Computed values

the gas-phase dissociative electron attachment e⁻ + AlBr3(PMe3) → AlBr2(PMe3)⁻ + Br by ωB97M-V//ωB97X-D3(BJ) (remark: not checked against measurements) -> thermochemical reaction threshold ΔE(0 K) 2.84 eV
Ti(HN(CH3)2)(N(CH3)2)(NH2) adsorbed on N/Ti-terminated TiN(100) by r²SCAN+rVV10//rev-vdW-DF2 (remark: the same calculation in rev-vdW-DF2 missed its lab check) -> ΔEf [Ti(s), CH4(g), NH3(g), H2(g) reference] 0.90 eV
non-polar orthorhombic (Pbcn) Hf0.5Zr0.5O2 with In on 12.5% of the cation sites and Nb on 12.5% of the cation sites, stress-free, one quasi-random Hf12Zr12In4Nb4O64 cell by r²SCAN+rVV10 (remark: not checked against measurements) -> energy difference from the polar Pca2_1 phase, E − E(Pca2_1) 44.3 meV per formula unit
amorphous In-Ga-Zn oxide (In:Ga:Zn = 1:1:2), Zn atom (neighbours O at 1.83, 1.93 and 2.02 Å; nearest metal Zn at 2.65 Å; 6.43 Å from the defect) at an O vacancy holding one H (charge 0; as H on metal; the missing O was bonded to 1 In, 1 Ga and 2 Zn; nearest metals Zn at 1.9 Å, Ga at 2.0 Å, In at 2.1 Å, Zn at 2.3 Å and Zn at 3.4 Å) by r²SCAN (remark: a learned potential made the glass; it may ionize in a larger cell; this form is never the stable one in HSE06) -> s-orbital spin population in the atom's PAW sphere 0.005 electrons, atomic p spin population (PAW sphere) 0.007 electrons, d-projected spin population within the atomic PAW sphere 0.010 electrons
an extra V atom in amorphous SiO2, mean over cells' lowest sites by PBEsol on r²SCAN geometries (remark: not checked against measurements; a learned potential made the glass) -> (+3/+2) triple donor level above the valence band 0.19 eV, (+2/+1) double donor level above the valence band 2.72 eV, (+1/0) donor level above the valence band 3.23 eV
hydroxylated monoclinic HfO2(-111), with 2.3 terminal OH and 2.3 bridging OH per nm², band of the O-H stretch of OH bonded to Hf (2 modes per cell) at the reacting site before the step Mo(CO)6 → Mo(CO)5* + CO, 1.3 nm² cell by rev-vdW-DF2 -> d_avg of the bonds involved in the stretching mode 0.972 Å
amorphous TiO2 film surface with an areal OH density of 4.1/nm², reaction O-H* + Ru(tmm)(CO)3 → O-Ru(CO)3(tmm·H)* (Ru(tmm)(CO)3 = tricarbonyl(trimethylenemethane)ruthenium), 1.46 nm² surface unit cell by HSE06-D3(BJ)//r²SCAN+rVV10 (remark: not checked against measurements; one patch of a glass that a learned potential made) -> reaction energy from the separated reactants to the adsorbed products -1.27 eV
the gas-phase insertion IrCl3 + SiH2 → Ir(SiH2Cl)Cl2 by collision theory for hard spheres 5 Å across (remark: not checked against measurements; no saddle was found, and the real rate may be far lower; may be far slower at low pressure) -> upper bound on log10(k∞/cm³ molecule⁻¹ s⁻¹) at 100 °C -9.4, upper bound on log10(k∞/cm³ molecule⁻¹ s⁻¹) at 200 °C -9.3, upper bound on log10(k∞/cm³ molecule⁻¹ s⁻¹) at 300 °C -9.3, upper bound on log10(k∞/cm³ molecule⁻¹ s⁻¹) at 400 °C -9.2
low-density non-crystalline InGaZnO4 (mass density 5.24 g/cm³), O atom (bonded to 2 In and 1 Zn; 3.29 Å from the defect) at interstitial H (charge -1; as a hydroxyl; nearest metals Zn at 2.5 Å, In at 2.5 Å, In at 2.6 Å, Zn at 2.6 Å and In at 3.6 Å) by LAK on r²SCAN geometries (remark: such values missed their lab check; a learned potential made the glass; metals trap two of the electrons, and in HSE06 such forms are almost never as stable as charge +1; includes a lasting rearrangement of the glass) -> NQCC C_Q for ¹⁷O 4.79 MHz
gaseous TeBr(NH2)⁻, doublet, anion of: amidobromotellurium by ωB97X-D3(BJ) -> Te–Br distance 3.086 Å, Te–N distance 2.039 Å, Br–Te–N interatomic angle 81 °
splitting of Si(OSiH3)3–CH3 (a cluster mimicking low-k organosilica) at the Si–C bond by HF2⁻ under aqueous conditions, 3 additional explicit water molecules, 1 M etchant, associative mechanism by r²SCAN-D4/SMD//B3LYP-D4 (remark: this method missed its lab check) -> Gibbs free energy barrier at 25 °C (largest rise from the reactants or any preceding minimum) 146.6 kJ mol⁻¹, decadic logarithm of the Eyring–Polanyi rate per bond in s⁻¹ at 25 °C with etchant at 1 mol dm⁻³ -12.9
amorphous SiO2 with 4.1 OH per nm², PH3 adsorbed, 1.45 nm² cell by transition-state theory on optB88-vdW//r²SCAN+rVV10 (remark: not checked against measurements; one patch of a glass that a learned potential made; the slab has a lower form) -> Arrhenius activation energy for molecular desorption (250 °C) 0.44 eV, log10 of the molecular desorption rate constant in s⁻¹ at 150 °C 9.5, log10 of the molecular desorption rate constant in s⁻¹ at 250 °C 10.5, log10 of the molecular desorption rate constant in s⁻¹ at 350 °C 11.2, log10 of the molecular desorption rate constant in s⁻¹ at 450 °C 11.6
single gas-phase pair of neutral Tc and Hf atoms, lowest-energy electronic state found by scalar-relativistic r²SCAN -> highest occupied orbital eigenvalue εH at 1.4 Å -3.26 eV, highest occupied orbital eigenvalue εH at 1.5 Å -3.50 eV, highest occupied orbital eigenvalue εH at 1.6 Å -3.78 eV, highest occupied orbital eigenvalue εH at 1.8 Å -4.15 eV, highest occupied orbital eigenvalue εH at 2 Å -3.80 eV
protonolysis channel of the gas-phase MoF6 + (CH3)3CNH2 reaction leading to Mo((CH3)3CNH)F5 + HF by PW6B95-D3(BJ)//ωB97X-D3(BJ) (remark: the same calculation in ωB97M-V missed its lab check on activation energies) -> 298 K activation enthalpy for the singlet channel measured from the separated-reactant asymptote 56.5 kJ mol⁻¹
amorphous Si3N4 with 4.3×10¹⁴ cm⁻² NH2 and 4.3×10¹⁴ cm⁻² NH, reaction Ru(tmm)(CO)3 → Ru(tmm)(CO)2* + CO (Ru(tmm)(CO)3 = tricarbonyl(trimethylenemethane)ruthenium) at a full inhibitor layer of CF3COOH (bound by CF3COOH + NH2* → C2O2F3* + NH3; 3.4 per nm²), less one molecule per cell,, 1.16 nm² surface unit cell by optB88-vdW//r²SCAN+rVV10 (remark: not checked against measurements; an unconfirmed saddle; its edge-sharing tetrahedra may be unusually reactive; one patch of a glass that a learned potential made; the slab has a lower form) -> TS energy relative to separated reactants 0.88 eV, ETS − EIS, with the adsorbed state as initial state (IS) 1.80 eV, inhibitor-induced shift in transition-state energy (inhibited minus uninhibited surface, each at its best site) 0.17 eV
the aqueous cleavage of the Si-Si bond of SiF2-Si on an edge of a ten-atom cage cut from silicon and capped with H, as on a (100) face (a cluster model of silicon) by water, 3 further explicit waters, in pure water, associative path by PBE0-D3(BJ)/SMD//B3LYP-D4 (remark: this method missed its lab check) -> ΔG of the product complex vs. separated reactants (25 °C) -59.4 kJ mol⁻¹
an isolated pair of neutral Ca and Ag atoms, lowest electronic state found, the interaction energy over the bare nuclei's repulsion by scalar-relativistic r²SCAN (remark: not checked against measurements) -> screening function Φ(R = 2 Å) 0.000132, screening function Φ(R = 2.2 Å) -8.06e-05, screening function Φ(R = 2.4 Å) -0.000208
the gas-phase dissociative ionization e⁻ + P(O)H2 → PH2 + O⁺ + 2 e⁻ by ωB97M-V//ωB97X-D3(BJ) (remark: not checked against measurements) -> thermochemical reaction threshold ΔE(0 K) 18.40 eV
amorphous In-Zn oxide (In:Zn = 1:5), Zn atom (neighbours O at 1.96, 2.02, 2.07 and 2.29 Å; H at 1.72 Å; nearest metal Zn at 2.75 Å; 1.72 Å from the defect) at an O vacancy holding two H (charge +1; as two H on metals; the missing O was bonded to 4 Zn; nearest metals Zn at 1.8 Å, Zn at 1.9 Å, Zn at 2.3 Å, Zn at 2.4 Å and Zn at 3.1 Å) by HSE06 on r²SCAN geometries (remark: a learned potential made the glass; the structure isn't a minimum in HSE06; this form is never the stable one in HSE06) -> s-orbital spin population in the atom's PAW sphere -0.013 electrons, atomic p spin population (PAW sphere) -0.005 electrons, d-projected spin population within the atomic PAW sphere 0.072 electrons
Ga2O3 in the amorphous phase, O atom (neighbours Ga at 1.86 Å (which has 4 O), Ga at 1.90 Å (4 O), Ga at 1.94 Å (5 O)), quenched, defect-free, sample ID 4, 1 eV broadening applied, energy calibrant: measured ZnO peak by r²SCAN with half a core hole (remark: not checked against measurements; a learned potential made the glass) -> O K-edge peak absorption cross section (single peak) 1.61 Mb
B-Nb2O5 (C2/c), C on Nb's site by r²SCAN with HSE06 band edges (remark: the host's gap is unsure; the carriers probably lie mostly on the host's atoms; this method missed its lab check) -> (+3/−1) transition level above the valence band 1.63 eV, (+3/−1) transition level below the conduction band 2.43 eV
amorphous gallium zinc oxide with an atomic Ga:Zn ratio of 1:1, Ga atom (bonded to 4 O at 1.83 to 1.87 Å) (the lower in coupling of 2 such), pristine structure from quench run 2 by r²SCAN (remark: such values missed their lab check; a learned potential made the glass) -> ⁷¹Ga NMR quadrupolar coupling parameter C_Q -13.5 MHz, electric field gradient asymmetry parameter 0.84
N substituting for Zr in an isolated β-ZrNCl monolayer by dielectric-dependent range-separated hybrid r²SCAN (remark: one charge is never the lowest in HSE06 (negative U); such values missed their lab check) -> (+1/0) donor level above the valence band 2.33 eV, (+1/0) donor level below the conduction band 1.55 eV, ε(+1/0) vs. vacuum -5.64 eV, (0/−1) acceptor level above the valence band 1.79 eV, (0/−1) acceptor level below the conduction band 2.09 eV, ε(0/-1) vs. vacuum -6.18 eV
interstitial F in the stack Ru(0001)/amorphous SiO2/Ru(0001), with 1.1 additional O/nm², 8.2 Å off the electrode's outermost plane at interface 1, located in a-SiO2, 10.5×10¹³ per cm² by r²SCAN (remark: one site in one model; includes another atom's leaving its site) -> Bader charge transfer from defect to electrode, in electrons gained by the electrode -0.35, qB(F), the net Bader charge -0.87 e, minimum bond length at the F atom (F–Si bond) 1.58 Å